First-principles data

Formula & Space group & Functional & Density of states N(E) averaged over approximately E$_F$ ± 0.2 eV [states/eV per atom] & Spin polarization around the Fermi energy [%] & Largest atomic spin magnetic moment [μB] \\
\hline
CoNi$_5$In$_2$ intermetallic & No. 139 & r2SCAN-L & 0.880 & -68.96 & 1.533 \\